Simulation summary

When trigonal SnSi<sub>7</sub>C<sub>8</sub> (P3m1) is calculated with HSE06@PBE, the theoretical minimum direct energy gap is 3.447 eV.
When trigonal SnGe<sub>2</sub>SiO<sub>8</sub> (P3m1) is calculated with HSE06, the theoretical minimum direct energy gap is 4.657 eV.